Calculated properties

[r2SCAN] Sc3FeCo2 (P4/mmm, No. 123): net magnetic moment μ = 0.43 μB per atom
[r2SCAN] Y2HfCo2 (Immm, No. 71): logarithmic derivative of the magnetic moment with respect to volume = 6.51, B = 75.4 GPa
[r²SCAN+rVV10] Sn4PoSe3 (Pm, No. 6): ⟨q_Bader⟩(Sn) = 0.77 e, ⟨q_Bader⟩(Po) = -0.48 e, ⟨q_Bader⟩(Se) = -0.86 e
[r²SCAN+rVV10] KAgZrSe3 (Cmcm, No. 63): principal component of the electric field gradient at the potassium site = 0.77 ×10²¹ V/m², (V_xx − V_yy)/V_zz at the K site = 0.76, K quadrupolar coupling magnitude = 1.12 MHz, K NQR frequency ν_NQR (highest line) = 0.612 MHz, principal component of the electric field gradient at the silver site = -2.19 ×10²¹ V/m², (V_xx − V_yy)/V_zz at the Ag site = 0.78